Calculations on Ca2SnO4 in Pbam, no. 55 ((001) in-plane biaxial strain of -3%) with r²SCAN yield a strain energy Es of 20.29 meV per atom and an average in-plane normal stress (+ tensile, − compressive) of -8.551 GPa.
Calculations on SnSi3 in Cmcm, no. 63 (-2.25% biaxial strain in (100), no Poisson relaxation) with GGA-PBEsol (remark: doubtful) yield a strain energy Es of 12.04 meV per atom.
Calculations on orthorhombic AgCNS ((001) in-plane biaxial strain of -1%) with DFT-LDA yield a strain energy Es of 0.455 meV per atom and an average in-plane normal stress (+ tensile, − compressive) of -0.404 GPa.
With HISS, we obtain for rock-salt InAs in Fm-3m (-4.5% uniaxial strain along [110]) (remark: doubtful) a strain energy Es of 12.20 meV per atom.
With SevenNet-0 (machine-learned potential), we obtain for YbNi4Cd in F-43m, no. 216 ((111) in-plane biaxial strain of -3%) a strain energy Es of 18.59 meV per atom and an average in-plane normal stress (+ tensile, − compressive) of -7.561 GPa.
Calculations on InAl3SbAs3 in P3m1, no. 156 ((10-10) in-plane biaxial strain of +3%) with DFT-LDA yield a strain energy Es of 17.36 meV per atom and an average in-plane normal stress (+ tensile, − compressive) of 3.653 GPa.
With PET-OMat-S (machine-learned potential), we obtain for HfZr2TiO8 in P-42m, no. 111 ((100) in-plane biaxial strain of +1%) a strain energy Es of 2.703 meV per atom and an average in-plane normal stress (+ tensile, − compressive) of 3.847 GPa.
Calculations on Ge2Si in I41/amd, no. 141 (+2% biaxial strain in (110), no Poisson relaxation) with PET-MAD-S 1.6 (machine-learned potential) yield a strain energy Es of 8.710 meV per atom and an average in-plane normal stress (+ tensile, − compressive) of 3.048 GPa.
With rev-vdW-DF2, we obtain for AlB2N3 in Cm, no. 8 (+2% biaxial strain in (001), no Poisson relaxation) a strain energy Es of 11.10 meV per atom and an average in-plane normal stress (+ tensile, − compressive) of 9.931 GPa.
Calculations on AgAlS2 in P3m1, no. 156 ((0001) in-plane biaxial strain of +1.5%) with WC yield a strain energy Es of 3.705 meV per atom and an average in-plane normal stress (+ tensile, − compressive) of 2.145 GPa.
With r²SCAN, we obtain for SrZrN2 in R-3m, no. 166 ((0001) in-plane biaxial strain of +1.2%) a strain energy Es of 4.687 meV per atom and an average in-plane normal stress (+ tensile, − compressive) of 4.380 GPa.
Calculations on hexagonal BN (+1.2% shear, axes [11-20] and [0001]) with rVV10 yield a strain energy Es of 0.031 meV per atom and a shear stress of 0.058 GPa.
Calculations on wurtzite SiGe in P63mc (+1.2% shear strain between [11-20] and [0001]) with GFN1-xTB (tight binding) yield a strain energy Es of 0.306 meV per atom and a shear stress of 0.357 GPa.
Calculations on Ag2P2O7 in C2/m, no. 12 (+2.25% shear, axes [001] and [010]) with r2SCAN+D4 yield a strain energy Es of 0.881 meV per atom and a shear stress of 0.984 GPa.
Calculations on La2Rh4NiPdB2 in I4/mmm (+1.5% uniaxial strain along [001]) with MACE-MPA-0 (machine-learned potential) yield a strain energy Es of 1.784 meV per atom and a σ_uniaxial (tensile > 0) of 2.424 GPa.
Calculations on Sn2GeSi in R3m, no. 160 ((0001) in-plane biaxial strain of +3%) with r²SCAN yield a strain energy Es of 19.56 meV per atom and an average in-plane normal stress (+ tensile, − compressive) of 3.665 GPa.
With r2SCAN+D3(BJ), we obtain for CdSbO2F in P21/m (+1% biaxial strain in the (100) plane) a strain energy Es of 1.307 meV per atom and an average in-plane normal stress (+ tensile, − compressive) of 1.362 GPa.
Calculations on Ga4Al2P3As3 in P-4m2 (+3% uniaxial strain along [100]) with r²SCAN yield a strain energy Es of 7.600 meV per atom and a σ_uniaxial (tensile > 0) of 3.709 GPa.
Calculations on ZnCd2C3N6 in C2/m, no. 12 ((010) in-plane biaxial strain of -1%) with GGA-PBEsol yield a strain energy Es of 1.693 meV per atom and an average in-plane normal stress (+ tensile, − compressive) of -2.245 GPa.
With PET-OMat-S (machine-learned potential), we obtain for MgTaCo2 in P4/mmm, no. 123 ((001) in-plane biaxial strain of +1.6%) a strain energy Es of 4.033 meV per atom and an average in-plane normal stress (+ tensile, − compressive) of 2.813 GPa.
Calculations on ZnSe in R3m, no. 160 ((0001) in-plane biaxial strain of +1%) with Stillinger-Weber (force field) yield a strain energy Es of 1.601 meV per atom and an average in-plane normal stress (+ tensile, − compressive) of 1.142 GPa.
Calculations on CdZn3S4 in Amm2 (+1.6% biaxial strain in the (001) plane, other dimensions held) with MS1 yield a strain energy Es of 4.811 meV per atom and an average in-plane normal stress (+ tensile, − compressive) of 2.368 GPa.
Calculations on LiIrSe2 in R-3m (+3% biaxial strain in the (11-20) plane) with PET-OMAD-S (machine-learned potential) yield a strain energy Es of 9.055 meV per atom and an average in-plane normal stress (+ tensile, − compressive) of 2.728 GPa.
Calculations on Al7As2Sb5 in R3m, no. 160 (uniaxial strain ∥ [11-20]: +1%) with GGA-PBEsol yield a strain energy Es of 0.687 meV per atom and a σ_uniaxial (tensile > 0) of 0.803 GPa.